Calculated properties

* CaPdCuP2 (No. 119): DFT (r2SCAN) C11 185 GPa, C12 54.8 GPa, C13 83.0 GPa, C33 197 GPa, C44 66.6 GPa, C66 32.8 GPa
* CaMgMo2O8 (No. 119): DFT (r2SCAN) me* 1.50 m₀
* BaIr2GeP (No. 107): DFT (r2SCAN) lightness (L*) 74, redness (a*) -1, CIE b* 13, CIELAB chroma C* 13
* C54-TiSi2: DFT (r2SCAN) electronic density of states at the Fermi level N(EF) 0.35 per eV per atom
* CoPO4 (Cmcm): r2SCAN+U hole mass along the a-axis 1.1 m₀, mh* along b 1.3 m₀, c-axis hole mass mh,c 1.6 m₀
* SmHoBr3 (No. 12): r2SCAN+rVV10 mh* along b 1.4 m₀, hole mass along the a-axis 3.8 m₀
* Rb2Sn(IO3)6 (R-3): DFT (r2SCAN) Vzz at the I nucleus -57.1 ×10²¹ V/m², EFG asymmetry parameter η at the I site 0.39, I NQCC (absolute value) 951 MHz, highest NQR transition frequency for I 277 MHz
* LiAcOI2 (P4/nmm): r2SCAN+rVV10 mh (∥ ab) 0.92 m₀